DFT results

Task: estimate the r2SCAN result for interstitial hydrogen in amorphous gallium zinc oxide (Ga:Zn = 1:1) (charge -1, with H bonded to Zn at 1.59 Å, Ga at 2.14 Å, and 2.42 Å from the nearest O) (remark: a learned potential made the glass; this method's wavenumbers just missed their lab check).
Answer: highest harmonic wavenumber of H 1642 cm-1 and Bader charge of H -0.45 e

Task: estimate the r2SCAN result for hydrogen interstitial defect in amorphous In-W-Zn oxide of metal composition In:W:Zn = 3:1:2 (charge -1, with H bonded to In at 1.76 Å, Zn at 1.80 Å, and 2.38 Å from the nearest O) (remark: a learned potential made the glass; this method's wavenumbers just missed their lab check).
Answer: highest harmonic wavenumber of H 1737 cm-1 and Bader charge of H -0.39 e